Within PBEsol+D3(BJ), neutral antisite phosphorus on the gallium sublattice (site 3 of 4) in Ga4Al4N7P [Cm, no. 8] (32-site supercell, all Δμ = 0 relative to the elemental phases) (remark: doubtful: it includes the strain energy of another functional's geometry) is found to have a defect formation energy of 3.12 eV.

Within DFT (r2SCAN), Au substituting for Mg in MgVO3 [Cmcm] (1 in 6) is found to have a calculated gap between filled and empty levels of 0.429 eV.

La2CoAlO6 [R-3, no. 148] was studied in DFT (PBEsol), where its energy of formation equals -2.86 eV per atom.

The (111) facet of AuCu3-type YbSn3 (10.7 Å thick) was studied in DFT (PBEsol), where its density of states within about 0.2 eV of the Fermi level equals 0.412 states/eV per atom.